Computed values

formula & case & theory & remark & transition level above valence band of GaN (+1/0) [eV] \\
\hline
an O vacancy near the interface of Al2O3 on GaN(0001) & 4.7 Å into the amorphous Al2O3 from interface 2, the N face, (000-1), of GaN against Al2O3, at a site bonded to 3 Al & DFT-r2SCAN & one site in one model; one charge is only metastable; the same calculation in HSE06 missed its lab check & 2.37 \\